DFT results

CdTiBr6 (space group R-3, no. 148) was studied in SevenNet-l3i5 (machine-learned potential), where its Hill-averaged shear modulus GH equals 9.11 GPa, its VRH Young's modulus equals 23.35 GPa, its C11 equals 26.54 GPa, its C12 equals 8.41 GPa, its C13 equals 14.31 GPa and its C33 equals 39.08 GPa.